GePd<sub>2</sub>Ru<sub>2</sub>Si<sub>3</sub> (space group Pm) / PET-OMat-S (machine-learned potential) / K<sub>0</sub>: 176 GPa